Simulation summary

* Sn substituting for Rh at the Σ3 (112)[1$\bar{1}$0] symmetric tilt grain boundary in RhAl with the CsCl structure, 0.87 nm² per solute atom: r2SCAN meta-GGA (remark: not checked against measurements) segregation energy from a substitutional site in bulk RhAl (negative if bound) (most stable site) -1.78 eV